r2SCAN+SOC gives Cd7S2Se2Te3 [R3m] (remark: doubtful: it includes the strain energy of another functional's geometry) an energy of formation of -0.66 eV/atom.